First-principles data

The reaction O-H* + O-Hf(NEtMe)3* → (O)2Hf(NEtMe)2* + HNEtMe (later ligand exchange; following O-H* + Hf(NEtMe)4 → O-Hf(NEtMe)3* + HNEtMe; the grafted Hf is bonded to one O of the surface) on non-crystalline SiO2 with 4.1 surface OH per nm² (1.45 nm² simulation cell) was studied in r²SCAN+rVV10 (remark: may be largely strain; one patch of a glass that a learned potential made), where its length of the newly formed Hf-O bond in the product equals 2.01 Å.